With HSE06-D3(BJ)//r²SCAN+rVV10 with a CCSD(T) cluster correction, we obtain for the etch step (*O)3SiH + HF(g) + H2O(g) → (*O)2SiHF + *OH + H2O(g) (HF breaking the Si-O back bond, with H2O as the proton's relay) on α-cristobalite SiO2(101) with 4.9 Si-H per nm² (1.63 nm² cell) (remark: r2SCAN+rVV10 missed its lab check on barriers; a better way to the gas may need less) an overall barrier (largest rise from any state to a later one, desorption included) of 1.06 eV.